DFT results

HSE06-D3(BJ)//r2SCAN+rVV10 predicts that tetrakis(dimethylamido)hafnium adsorbed on HfO2(-111) (monoclinic, chlorinated, terminal Cl 2.3/nm², bridging Cl 6.9/nm²) (1.31 nm² surface unit cell) (remark: not checked against measurements; includes the strain of a crowded layer) has a molecular adsorption energy (negative if bound) of -0.92 eV.

rev-vdW-DF2//r2SCAN+rVV10 gives the reaction Mo(NMe2)3* + H2 → MoH(NMe2)2* + HNMe2 on TiN(111), with a full layer of O in the places of the next N, and H on one O in three, carrying the product of O-H* + Mo(NMe2)4 → O-Mo(NMe2)3* + HNMe2 (0.93 nm² surface unit cell) (remark: not checked against measurements; the precursor's own reaction is doubtful) an activation barrier (from the adsorbed state) of 1.68 eV, a transition-state energy (relative to the separated reactants) of 1.56 eV and a reaction energy (from the separated reactants to the separated products) of 0.47 eV.

transition-state theory on r2SCAN+rVV10 predicts that HfCl4 adsorbed on a full inhibitor layer of imidazole (bound by imidazole → C3H3N2* + ½ H2; 6.1 per nm²), less one molecule per cell, on bare W(110) (1.48 nm² cell, gas at 10 Pa) (remark: not checked against measurements; the inhibitors move aside, over an unknown barrier; with estimated vibrations) has a log10 of the equilibrium fractional coverage by the intact molecule, ignoring reactions (250 °C) of -0.8.

transition-state theory on rev-vdW-DF2//r2SCAN+rVV10 gives bis(cyclopentadienyl)cobalt adsorbed on a full inhibitor layer of bis(dimethylamino)dimethylsilane (bound by SiMe2(NMe2)2 → SiC6H17N2* + ½ H2; 1.9 per nm²) on clean Ru(0001) (1.57 nm² slab cell, gas phase at 10 Pa) (remark: not checked against measurements; with estimated vibrations) a log10 of the equilibrium fractional coverage by the intact molecule, ignoring reactions (250 °C) of -7.2.

transition-state theory on r2SCAN+rVV10 predicts that the reaction C4H9S* → C4H8 + SH* at a full inhibitor layer of butanethiol (bound by BuSH → C4H9S* + ½ H2; 5.9 per nm²) on bare Cu(100) (1.01 nm² cell) (remark: this method missed its lab check on layers' densities and losses; the loss may only thin the layer; with estimated vibrations) has a log10 of the net rate per site in s⁻¹, ignoring competing reactions (150 °C) of -4.5, a log10 of the net rate per site in s⁻¹, ignoring competing reactions (250 °C) of -1.1, a log10 of the net rate per site in s⁻¹, ignoring competing reactions (350 °C) of 1.2 and a log10 of the net rate per site in s⁻¹, ignoring competing reactions (450 °C) of 2.9.

transition-state theory on rev-vdW-DF2//r2SCAN+rVV10 gives dicarbonyl(methylcyclopentadienyl)(nitrosyl)molybdenum adsorbed on a full inhibitor layer of (dimethylamino)trimethylsilane (bound by SiMe3(NMe2) + H* → SiC3H9* + C2H7N; 2.8 per nm²) on amorphous SiO2 surface with an OH density of 4.1 nm⁻² (1.45 nm² slab cell, gas phase at 10 Pa) (remark: not checked against measurements; one patch of a glass that a learned potential made; the slab has a lower form; with estimated vibrations) a log10 of the equilibrium fractional coverage by the intact molecule, ignoring reactions (250 °C) of -10.0.

rev-vdW-DF2//r2SCAN+rVV10 predicts that the reaction O-H* + MoO2Cl2 → O-MoO2Cl* + HCl at a full inhibitor layer of butylphosphonic acid (bound by BuPO3H2 + OH* → PC4H10O3* + H2O; 1.4 per nm²) on native oxide of tungsten, modeled as amorphous WO3 with 4.1 OH per nm² (1.46 nm² surface unit cell) (remark: not checked against measurements; an unconfirmed saddle; one patch of a glass that a learned potential made) has a transition-state energy (relative to the separated reactants) of -0.18 eV, an activation barrier (from the adsorbed state) of 0.40 eV and a shift of the transition-state energy by the inhibitor (inhibited less uninhibited surface, each at its best site) of -0.07 eV.